Computed values

When a-Co₁₈Fe₅₁P₁₄Ta₁₇ is calculated with r2SCAN meta-GGA (remark: a learned potential made the glass), the density is 9.793 g/cm³, the mean coordination is 12.4, the mean bond length is 2.622 Å and the formation energy is -0.0958 eV/atom.
We ran r²SCAN with HSE06's shift on non-crystalline Ge₆Sb₄₀Te₅₄ (remark: a learned potential made the glass) and found that its refractive index at 1550 nm is 4.830.
We ran r²SCAN with HSE06's shift on amorphous Si38Ge30S32 (remark: a learned potential made the glass; this method failed a lab check: Tauc gap, between like materials) and found that its calculated Tauc gap is 1.24 eV.
We ran r²SCAN with HSE06's shift on non-crystalline Si₀.₇₅Mg₀.₂₅O₁.₇₅ (remark: a learned potential made the glass) and found that its calculated Tauc gap is 6.44 eV and its refractive index at 633 nm is 1.524.